| compound | symmetry | system | method | result |
|---|---|---|---|---|
| chalcopyrite AlAgS2 | - | - | PBEsol | formation energy per atom -0.8 eV atom⁻¹ |
| Cu5Ir | R32, #155 | - | r²SCAN | calculated energy band gap 0.0 eV |
| Ca2PAt | R-3m | - | r²SCAN | average volume per atom 31 Å^3/atom |
| GeSi2C2Sn | P3m1, #156 | +5.4% [1-100]/[11-20] shear strain | PET-MAD-S 1.6 (machine-learned potential) | total energy per atom referenced to zero strain 10.13 meV/atom; tangential stress 3.891 GPa |